DFT results

Ba5SrTi4O14 [Amm2], +0.5% uniaxial strain along [001] by DFT-PBEsol -> strain-induced change in total energy 0.155 meV/atom, uniaxial stress σ (positive in tension) 0.822 GPa